Simulation summary

1. Cl2 adsorbed on AlN(0001) with NH2 on 3/4 of the top Al atoms and NH3 on the remaining 1/4, 1.00 intact molecules per nm²: r2SCAN+rVV10 (remark: the slab has an unscreened polarization field) energy cost of deforming the surface to its adsorbed geometry 0.28 eV, deformation energy of the adsorbate 0.24 eV, adsorbate-surface interaction energy E_int at the adsorbed geometry -1.12 eV, dispersion component of the adsorption energy from the nonlocal correlation functional -0.16 eV, change in vibrational zero-point energy (ZPE) due to adsorption 0.02 eV, maximum adsorbate vibrational wavenumber (harmonic approximation) 353 cm-1
2. 1,2,4-triazole adsorbed on 4H-SiC(0001), with one OH on each top Si atom, coverage 1.02 per nm², intact: r2SCAN+rVV10 (remark: an idealized termination) energy cost of deforming the surface to its adsorbed geometry 0.29 eV, deformation energy of the adsorbate 0.03 eV, adsorbate-surface interaction energy E_int at the adsorbed geometry -0.90 eV, dispersion component of the adsorption energy from the nonlocal correlation functional -0.21 eV
3. Sn(OtBu)4 adsorbed on α-cristobalite SiO2(101) with 4.9 single silanols per nm², 0.61 intact molecules per nm²: r2SCAN+rVV10 energy cost of deforming the surface to its adsorbed geometry 0.33 eV, deformation energy of the adsorbate 0.24 eV, adsorbate-surface interaction energy E_int at the adsorbed geometry -1.78 eV, dispersion component of the adsorption energy from the nonlocal correlation functional -0.67 eV
4. WF6 adsorbed on β-Si3N4(0001) with 6.0 NH2 and 6.0 NH per nm², coverage 0.67 per nm², intact: r2SCAN+rVV10 energy cost of deforming the surface to its adsorbed geometry 0.55 eV, deformation energy of the adsorbate 1.32 eV, adsorbate-surface interaction energy E_int at the adsorbed geometry -2.91 eV, dispersion component of the adsorption energy from the nonlocal correlation functional -0.35 eV
5. SiH3 on an initially clean (110) surface of RuAl, 1.00 intact molecules per nm²: r2SCAN+rVV10 (remark: partly dissociated, with a bond stretched by over 18%; at best metastable, as a reacted form is lower in r2SCAN+rVV10) energy cost of deforming the surface to its adsorbed geometry 0.39 eV, deformation energy of the adsorbate 0.79 eV, adsorbate-surface interaction energy E_int at the adsorbed geometry -4.26 eV, dispersion component of the adsorption energy from the nonlocal correlation functional -0.22 eV, change in vibrational zero-point energy (ZPE) due to adsorption 0.06 eV, maximum adsorbate vibrational wavenumber (harmonic approximation) 2135 cm-1
6. Pd(acac)2 adsorbed on hydroxylated α-Al2O3(0001), with 15.3 bridging OH per nm², 0.73 intact molecules per nm²: r2SCAN+rVV10 energy cost of deforming the surface to its adsorbed geometry 0.08 eV, deformation energy of the adsorbate 0.09 eV, adsorbate-surface interaction energy E_int at the adsorbed geometry -1.80 eV, dispersion component of the adsorption energy from the nonlocal correlation functional -0.91 eV
7. SiMe3Cl adsorbed on bare CoSi2(111), ending in a Si-Co-Si trilayer, 0.91 intact molecules per nm²: r2SCAN+rVV10 energy cost of deforming the surface to its adsorbed geometry 0.00 eV, deformation energy of the adsorbate 0.00 eV, adsorbate-surface interaction energy E_int at the adsorbed geometry -0.42 eV, dispersion component of the adsorption energy from the nonlocal correlation functional -0.31 eV
8. AlMe3 adsorbed on Ru(0001), with a full layer of H in fcc hollows, 0.99 intact molecules per nm²: r2SCAN+rVV10 energy cost of deforming the surface to its adsorbed geometry 0.01 eV, deformation energy of the adsorbate 0.07 eV, adsorbate-surface interaction energy E_int at the adsorbed geometry -0.69 eV, dispersion component of the adsorption energy from the nonlocal correlation functional -0.42 eV
9. Hf(OEt)4 adsorbed on Si(100)-(2×1), with one Cl on each dimer atom, 0.42 intact molecules per nm²: r2SCAN+rVV10 (remark: at best metastable, as a reacted form is lower in r2SCAN+rVV10) energy cost of deforming the surface to its adsorbed geometry 0.01 eV, deformation energy of the adsorbate 0.04 eV, adsorbate-surface interaction energy E_int at the adsorbed geometry -0.72 eV, dispersion component of the adsorption energy from the nonlocal correlation functional -0.51 eV
10. ClF3 adsorbate on a bare m-HfO2(-111) slab, 0.76 intact molecules per nm²: r2SCAN+rVV10 (remark: at best metastable, as a reacted form is lower in r2SCAN+rVV10) energy cost of deforming the surface to its adsorbed geometry 0.56 eV, deformation energy of the adsorbate 0.78 eV, adsorbate-surface interaction energy E_int at the adsorbed geometry -3.22 eV, dispersion component of the adsorption energy from the nonlocal correlation functional -0.29 eV, change in vibrational zero-point energy (ZPE) due to adsorption 0.02 eV, maximum adsorbate vibrational wavenumber (harmonic approximation) 602 cm-1
11. hexafluorobutadiene adsorbed on hydroxylated bixbyite Y2O3(111), with 3.1 bridging OH per nm², 0.52 intact molecules per nm²: r2SCAN+rVV10 (remark: at best metastable, as a reacted form is lower in r2SCAN+rVV10) energy cost of deforming the surface to its adsorbed geometry 1.26 eV, deformation energy of the adsorbate 3.47 eV, adsorbate-surface interaction energy E_int at the adsorbed geometry -6.93 eV, dispersion component of the adsorption energy from the nonlocal correlation functional -0.46 eV
12. atomic F adsorbed on Ge(110), with one H on each top Ge atom, coverage 0.74 per nm²: r2SCAN+rVV10 (remark: at best metastable, as a reacted form is lower in r2SCAN+rVV10; a bond of the surface opens) energy cost of deforming the surface to its adsorbed geometry 1.75 eV, adsorbate-surface interaction energy E_int at the adsorbed geometry -4.58 eV, dispersion component of the adsorption energy from the nonlocal correlation functional -0.01 eV, change in vibrational zero-point energy (ZPE) due to adsorption 0.05 eV, maximum adsorbate vibrational wavenumber (harmonic approximation) 631 cm-1
13. SiMe2(NMe2)2 adsorbed on bare β-Ga2O3(010), 0.73 intact molecules per nm²: r2SCAN+rVV10 (remark: the surface is metastable, as it has a lower form; at best metastable, as a reacted form is lower in r2SCAN+rVV10) energy cost of deforming the surface to its adsorbed geometry 0.85 eV, deformation energy of the adsorbate 0.94 eV, adsorbate-surface interaction energy E_int at the adsorbed geometry -4.52 eV, dispersion component of the adsorption energy from the nonlocal correlation functional -0.72 eV
14. Al(NMe2)3 adsorbed on Ir(111), with a quarter layer of O in fcc hollows (2×2), 0.98 intact molecules per nm²: r2SCAN+rVV10 energy cost of deforming the surface to its adsorbed geometry 0.29 eV, deformation energy of the adsorbate 1.67 eV, adsorbate-surface interaction energy E_int at the adsorbed geometry -5.48 eV, dispersion component of the adsorption energy from the nonlocal correlation functional -1.10 eV
15. F2 adsorbed on a free monolayer of MoS2, coverage 0.72 per nm², intact: r2SCAN+rVV10 (remark: at best metastable, as a reacted form is lower in r2SCAN+rVV10) energy cost of deforming the surface to its adsorbed geometry 0.00 eV, deformation energy of the adsorbate 0.00 eV, adsorbate-surface interaction energy E_int at the adsorbed geometry -0.12 eV, dispersion component of the adsorption energy from the nonlocal correlation functional -0.08 eV, change in vibrational zero-point energy (ZPE) due to adsorption 0.01 eV, maximum adsorbate vibrational wavenumber (harmonic approximation) 999 cm-1
16. CHF3 adsorbate on dimerized Si0.5Ge0.5(100), 2×1 reconstruction, every dimer atom carrying exactly one H, 0.82 intact molecules per nm²: r2SCAN+rVV10 (remark: one random arrangement of the alloy) energy cost of deforming the surface to its adsorbed geometry 0.00 eV, deformation energy of the adsorbate 0.00 eV, adsorbate-surface interaction energy E_int at the adsorbed geometry -0.22 eV, dispersion component of the adsorption energy from the nonlocal correlation functional -0.15 eV, change in vibrational zero-point energy (ZPE) due to adsorption 0.01 eV, maximum adsorbate vibrational wavenumber (harmonic approximation) 3109 cm-1
17. HfI4 on an initially clean (110) surface of RuO2, 0.85 intact molecules per nm²: r2SCAN+rVV10 (remark: the slab's magnetism is unchecked; the slab's magnetism is probably much exaggerated; at best metastable, as a reacted form is lower in r2SCAN+rVV10) energy cost of deforming the surface to its adsorbed geometry 1.04 eV, deformation energy of the adsorbate 2.75 eV, adsorbate-surface interaction energy E_int at the adsorbed geometry -7.86 eV, dispersion component of the adsorption energy from the nonlocal correlation functional -0.91 eV, change in vibrational zero-point energy (ZPE) due to adsorption 0.01 eV, maximum adsorbate vibrational wavenumber (harmonic approximation) 170 cm-1
18. CF4 adsorbed on hydroxylated wurtzite ZnO(10-10), with 3.0 terminal OH, 3.0 bridging OH and 3.0 H2O per nm², 0.75 intact molecules per nm²: r2SCAN+rVV10 energy cost of deforming the surface to its adsorbed geometry 0.00 eV, deformation energy of the adsorbate 0.00 eV, adsorbate-surface interaction energy E_int at the adsorbed geometry -0.31 eV, dispersion component of the adsorption energy from the nonlocal correlation functional -0.19 eV, change in vibrational zero-point energy (ZPE) due to adsorption 0.01 eV, maximum adsorbate vibrational wavenumber (harmonic approximation) 1242 cm-1
19. AsH3 adsorbed on bare monoclinic ZrO2(-111), coverage 0.75 per nm², intact: r2SCAN+rVV10 energy cost of deforming the surface to its adsorbed geometry 0.06 eV, deformation energy of the adsorbate 0.03 eV, adsorbate-surface interaction energy E_int at the adsorbed geometry -0.68 eV, dispersion component of the adsorption energy from the nonlocal correlation functional -0.19 eV, change in vibrational zero-point energy (ZPE) due to adsorption 0.05 eV, maximum adsorbate vibrational wavenumber (harmonic approximation) 2260 cm-1
20. TMI on a clean Mo(110) surface, 0.89 intact molecules per nm²: r2SCAN+rVV10 (remark: partly dissociated, with a bond stretched by over 18%; at best metastable, as a reacted form is lower in r2SCAN+rVV10) energy cost of deforming the surface to its adsorbed geometry 0.29 eV, deformation energy of the adsorbate 1.94 eV, adsorbate-surface interaction energy E_int at the adsorbed geometry -4.33 eV, dispersion component of the adsorption energy from the nonlocal correlation functional -0.55 eV
21. ZnMe2 adsorbed on bare anatase TiO2(101), 0.86 intact molecules per nm²: r2SCAN+rVV10 energy cost of deforming the surface to its adsorbed geometry 0.12 eV, deformation energy of the adsorbate 0.15 eV, adsorbate-surface interaction energy E_int at the adsorbed geometry -1.11 eV, dispersion component of the adsorption energy from the nonlocal correlation functional -0.35 eV
22. distorted cubic TaN(100), bare, with adsorbed WCl5, 0.65 intact molecules per nm²: r2SCAN+rVV10 (remark: the program warned about an electronic state; the thin slab distorts; the surface is metastable, as it has a lower form) energy cost of deforming the surface to its adsorbed geometry 1.83 eV, deformation energy of the adsorbate 3.02 eV, adsorbate-surface interaction energy E_int at the adsorbed geometry -12.08 eV, dispersion component of the adsorption energy from the nonlocal correlation functional -0.86 eV, change in vibrational zero-point energy (ZPE) due to adsorption 0.05 eV, maximum adsorbate vibrational wavenumber (harmonic approximation) 335 cm-1
23. AlHMe2 adsorbed on bare W(110), coverage 0.88 per nm², intact: r2SCAN+rVV10 (remark: at best metastable, as a reacted form is lower in r2SCAN+rVV10) energy cost of deforming the surface to its adsorbed geometry 0.29 eV, deformation energy of the adsorbate 1.54 eV, adsorbate-surface interaction energy E_int at the adsorbed geometry -4.93 eV, dispersion component of the adsorption energy from the nonlocal correlation functional -0.42 eV
24. atomic N adsorbed on bare β-Mo2N(001), coverage 0.69 per nm²: r2SCAN+rVV10 (remark: the surface is metastable, as it has a lower form) energy cost of deforming the surface to its adsorbed geometry 0.65 eV, adsorbate-surface interaction energy E_int at the adsorbed geometry -6.61 eV, dispersion component of the adsorption energy from the nonlocal correlation functional -0.13 eV, change in vibrational zero-point energy (ZPE) due to adsorption 0.07 eV, maximum adsorbate vibrational wavenumber (harmonic approximation) 437 cm-1